Computed values

At the DFT (r2SCAN) level, Ti2ZnIn [I4/mmm] shows a formation energy from the elements of -0.28 eV per atom.